Computed values

Formula & System & Method & Remark & Adsorbate-induced vacuum level shift relative to the adsorbate-free surface [eV] \\
\hline
amorphous SiO$_{2}$ surface at a coverage of 4.1 OH per nm² & adsorbed product of the step O-H* + O-Si(nPr)Cl2* → (O)2Si(nPr)Cl* + HCl (earlier: Si(nPr)Cl3 binds at O-H and loses Cl as HCl), adsorption density 0.69 nm⁻² & r2SCAN on r2SCAN+rVV10 geometries & one small patch, and a learned potential made the glass; the surface is metastable, as it has a lower form; the product may have lower forms & -0.17 \\